Formula  Symmetry  Functional  Result
Bi2MnF8  C2/m  r²SCAN+U  Pugh's ratio B/G 3.56; longitudinal wave velocity 4.29 km s⁻¹; sound velocity v_T (shear mode) 1.94 km s⁻¹; mean sound speed 2.19 km s⁻¹; Debye temperature θ_D 283 K; κ_min 0.86 W/(m K)
Cd(CH4N2S)2(SCN)2·2H2O  P-1  r²SCAN+rVV10  bulk elastic modulus 18 GPa